DFT results

When O2 Sb1 Tl1 in No. 11 is calculated with r²SCAN+rVV10, the magnetic moment per atom is 0.00 Bohr magnetons per atom.

We ran optB86b-vdW on Cl1 Th1 in No. 166 and found that its formation energy per atom is -1.27 eV atom⁻¹.

We ran hybrid DFT (HSE06) on Na2HfCl6 in R-3 and found that its calculated minimum direct band gap is 5.57 eV.

We ran r²SCAN+rVV10 on Hf1 O8 Pb1 Si2 in No. 51 and found that its volume is 11.1 Å³ per atom.

We ran DFT (PBE) on the oxygen-bridged dimer NC–Si–O–Si(O)(O)–OH and found that its E_strain + E_steric is 0.40 eV per dimer and its ionization energy E_I is 6.59 eV.

We ran our DFT code (PBEsol) on TiN: the TiN(001) surface with 1 O, 1 Si, 2 Ti and 2 H added, and 1 N removed, structure 3c1cf8 and found that its energy difference ΔE with respect to the starting configuration is -3.00 eV.

We ran hybrid DFT (HSE06) on chromatite (CaCrO4) and found that its calculated E_g is 3.68 eV.

When the (100) face of Ge3 Rh1 Th1 in No. 107 is calculated with r²SCAN+rVV10, the specific surface energy is 1.27 J/m^2.

When As1 Hf1 Si1 in No. 129 is calculated with DFT (r2SCAN), the magnetic moment per atom is 0.00 Bohr magnetons per atom.

We ran DFT (r2SCAN) on Ca1 La1 Si2 in No. 59 (remark: the magnetic order is undecided) and found that its largest local moment is 0.17 Bohr magnetons, its net magnetization is 0.06 T, its magnitude of the spin polarisation of the Fermi-level density of states is 21 % and its min(E_non-FM) − E_FM is 2 meV per magnetic atom.

We ran r²SCAN+rVV10 on B2SeS in P2/m and found that its magnetic moment per atom is 0.00 Bohr magnetons per atom.

We ran DFT (r2SCAN) on Ba1 O5 Si2 in No. 31 and found that its mass per unit volume is 3.74 g/cm³, its formation energy with respect to competing phases is -6 meV/atom and its E_coh is 6.37 eV atom⁻¹. As measured, Ba1 O5 Si2 (orthorhombic, Pnma) has a density of 3.7 g/cm³ (298 K).

When Bi2 Se6 Sn3 in No. 63 is calculated with DFT (r2SCAN), the magnetic moment per atom is 0.00 Bohr magnetons per atom.

When the (111) face of Ir1 Li1 Lu2 in No. 225 is calculated with DFT (r2SCAN), the work function is 2.72 eV.

When O6 Sb1 Sc1 Sr2 in No. 12 is calculated with DFT (PBEsol), the mass per unit volume is 5.63 g/cm³. When O6 Sb1 Sc1 Sr2 (tetragonal) is measured, the density is 5.49 g/cm³.

We ran DFT (r2SCAN) on Cl1 O1 Sc1 in No. 59 and found that its magnetic moment per atom is 0.00 Bohr magnetons per atom.

When the (0001) surface of Ni3TiS5 in P-3m1 (no spin) is calculated with DFT (PBE), the work function is 5.52 eV.

We ran VASP (PBEsol) on Ta-doped (10^20.55 cm⁻³) WS2 alloyed with 20% MoS2 and grown at 1025 °C with an anion share of 0.7 (remark: in holes, at the solubility limit) and found that its log10 of the doping limit per cubic centimeter is 20.95.

When GaSb doped to 10^19.35 cm⁻³ with zinc, grown at 690 °C in 10^−2 bar of hydrogen with the anion chemical potential a fraction 0.72 of the way from the anion-poor to the anion-rich limit, and subsequently annealed at 450 °C is calculated with HSE (33% exact exchange) defect energies in mass action, the log₁₀ of the hole density in cm⁻³ is 19.35, the log₁₀ of the charge carried by compensating defects in e per cm³ is 15.2 and the dopant supersaturation is -0.633 eV.

When YScAg2 in Fm-3m is calculated with DFT (PBE), the formation energy per atom is -0.30 eV atom⁻¹.

We ran r²SCAN+rVV10 on the (001) face of Cs1 Ga1 P2 Pt5 in No. 123 and found that its work function is 1.25 eV.

We ran DFT (r2SCAN) on Pd6 Sr2 Tl1 in No. 12 and found that its G is 28 GPa and its Young modulus is 77 GPa.

We ran DFT (PBE) on RbPt2Ge2 in I4/mmm and found that its magnetic moment per atom is 0.00 Bohr magnetons per atom.

When a 10-micron 4H-Al3GaN4 layer with 8E15/cm³ doping is calculated with Quantum ESPRESSO (PBE), the V_(BR) is 3300 V, the peak electric field at breakdown is 4.14 MV/cm, the log₁₀ J_tun at breakdown is -4.43 A/cm² and the threshold energy for hole-initiated impact ionization is 4.21 eV.

We ran DFT (r2SCAN) on Li2 O4 Rb2 Si1 in No. 2 and found that its magnetic moment per atom is 0.00 Bohr magnetons per atom.

When Al1 O6 Sc1 Te1 in No. 149 is calculated with DFT (r2SCAN), the magnetic moment per atom is 0.00 Bohr magnetons per atom.

When HF with added CF₃CO₂H (20000 Pa, 120 °C) is calculated with PySCF (B3LYP, small basis) (remark: the pressure is the additive's, beside 1,000 Pa of HF), the helper TS energy on nitride is -0.44 eV, the additive-assisted fraction of nitride ER is 1, the saddle-point energy on oxide with the helper molecule is 0.11 eV, the log10 of the nitride etch rate in nm/min is 0.42 and the log (base 10) of the selectivity factor for nitride is 6.67.

When P1 Pd5 Sb1 in No. 123 is calculated with DFT (r2SCAN), the formation energy per atom is -0.47 eV atom⁻¹.

We ran DFT (r2SCAN) on Ga7 Li7 Mg2 O16 in No. 7 and found that its formation energy per atom is -2.29 eV atom⁻¹.

When La1 P3 Zn3 in No. 62 is calculated with r²SCAN+rVV10, the mass per unit volume is 5.26 g/cm³, the formation energy with respect to competing phases is -53 meV/atom and the E_coh is 3.60 eV atom⁻¹.

When the (110) face of Li1 Lu2 Pd1 in No. 225 is calculated with DFT (r2SCAN), the specific surface energy is 1.08 J/m^2.

When ThCoSn in P-62m is calculated with r²SCAN+rVV10, the mass per unit volume is 10.93 g/cm³, the formation energy with respect to competing phases is -18 meV/atom, the E_coh is 5.43 eV atom⁻¹ and the electronic DOS g(E_F) is 0.26 per eV per atom.